WC gives trigonal Ta2TiC3 [P-3m1, no. 164] a mean density of states in a window of roughly ±0.2 eV centred on EF of 0.311 states/eV per atom.
r2SCAN predicts that the (111) surface of AuCu3-type YSn3 [Pm-3m] (10.7 Å film) (remark: doubtful) has a mean density of states in a window of roughly ±0.2 eV centred on EF of 0.468 states/eV per atom.
r²SCAN+D3(BJ) predicts that a (11-20) thin film of ordered InP0.5As0.5 (about 10 Å thick ({110} on the underlying cubic axes), with Sb for the outermost In) has a mean density of states in a window of roughly ±0.2 eV centred on EF of 0.608 states/eV per atom.
PBEsol gives monoclinic Pt3Ag2 [C2/m, no. 12] a mean density of states in a window of roughly ±0.2 eV centred on EF of 0.843 states/eV per atom, a GH of 59.91 GPa, an E_VRH of 163.8 GPa, a VRH Poisson's ratio of 0.367, an aggregate compressional wave velocity VP of 4.087 km s⁻¹ and a transverse acoustic velocity vT in polycrystalline form of 1.871 km s⁻¹.
PBE+D3(BJ) predicts that a sheet of WSTe [Pm] (1 layer) (remark: doubtful) has a mean density of states in a window of roughly ±0.2 eV centred on EF of 0.196 states/eV per atom.
PBE predicts that WC-type zirconium monotelluride (11-20) (11.4 Å film) has a mean density of states in a window of roughly ±0.2 eV centred on EF of 0.589 states/eV per atom.
PBEsol gives the (110) surface of Heusler FeCo2Ge [Fm-3m] (6.0 Å film) (remark: doubtful) a mean density of states in a window of roughly ±0.2 eV centred on EF of 0.772 states/eV per atom.
PBE predicts that HfSnSe4 [P2/m] has a mean density of states in a window of roughly ±0.2 eV centred on EF of 0.223 states/eV per atom.
PBE gives cubic VRuSi (110) [F-43m, no. 216] (6.0 Å film) a mean density of states in a window of roughly ±0.2 eV centred on EF of 1.293 states/eV per atom.
PBE+D3(BJ) predicts that monoclinic HfSnS2Se2 [P2/m, no. 10] (remark: doubtful) has a mean density of states in a window of roughly ±0.2 eV centred on EF of 0.140 states/eV per atom.
PBEsol gives Z-phase NbCrN (100) (7.5 Å film) (remark: doubtful: the cells may be in different spin or electronic states, so their differences needn't come from the stated change) a mean density of states in a window of roughly ±0.2 eV centred on EF of 0.603 states/eV per atom.
PBE+D3(BJ) predicts that Mg3Au [P63/mmc] has a mean density of states in a window of roughly ±0.2 eV centred on EF of 0.311 states/eV per atom.
r2SCAN gives the (010) surface of Ta2W2Mo [Cm] (9.0 Å film) a mean density of states in a window of roughly ±0.2 eV centred on EF of 0.726 states/eV per atom.
r2SCAN gives the (11-20) surface of TiV3Al2C2 [P3m1] (7.3 Å film) a mean density of states in a window of roughly ±0.2 eV centred on EF of 0.588 states/eV per atom.
PBE gives hexagonal Nb3Te4 (0001) [P6_3/m, no. 176] (7.3 Å film) a mean density of states in a window of roughly ±0.2 eV centred on EF of 0.704 states/eV per atom.
PBEsol gives the (11-20) surface of CuZnO2 [P3m1] (4.8 Å film) a mean density of states in a window of roughly ±0.2 eV centred on EF of 0.915 states/eV per atom.